First-principles data

Al(NMe2)3 adsorbed on hydroxylated α-Al2O3(0001), with 15.3 bridging OH per nm², molecular adsorbate, areal density 0.73 nm⁻² by r²SCAN+rVV10 (remark: not checked against measurements; counts from the monomer, though the vapour can be largely dimers) → binding energy to the surface (negative if bound) -1.91 eV
ZrCl4 adsorbed on Si(111), with one CH3 on each top Si atom, coverage 0.87 per nm², intact by ωB97M-V//r²SCAN+rVV10 (remark: not checked against measurements) → binding energy to the surface (negative if bound) -0.44 eV
EtI adsorbed on α-cristobalite SiO2(101) with 2.4 OSiMe3 and 2.4 OH per nm², molecular adsorbate, areal density 0.61 nm⁻² by HSE06-D3//r²SCAN+rVV10 (remark: not checked against measurements; one of several forms of this termination) → binding energy to the surface (negative if bound) -0.51 eV
Hf(NMe2)4 adsorbed on bare monoclinic HfO2(001), molecular adsorbate, areal density 0.95 nm⁻² by r²SCAN+rVV10 (remark: not checked against measurements; partly dissociated, with a bond stretched by over 18%; the clean slab may have lower forms) → binding energy to the surface (negative if bound) -5.08 eV